{"formula": "CaLaIrZn", "sg": "Amm2", "case": "-0.75% uniaxial strain along [001]", "xc": "r2SCAN", "electronic density of states near the Fermi level (within about 0.2 eV) [states/eV per atom]": 0.622, "mean carrier speed at the Fermi energy [10⁵ m/s]": 3.739, "E_strain [meV per atom]": 0.202, "tension-positive uniaxial stress [GPa]": -0.437}